Q: What does r2SCAN molecular dynamics give for one impact of a neutral 25 eV Ar atom on Si(100)-(2×1) with Cl-saturated dimers (1 Cl on each dimer Si) (incident along the normal, on a line that passes 1.91 Å from Si 1.2 Å below the top and 0.14 Å from Si 2.5 Å below the top, slab at 0 K, depths below the host's highest atom, negative above it) (remark: one trajectory, not a mean)?
A: The potential energy gain after 557.2 fs is 11.28 eV.